With r²SCAN, we obtain for ScPd2Si in Cmcm a mean interband ε2 from 800 to 2500 nm of 26.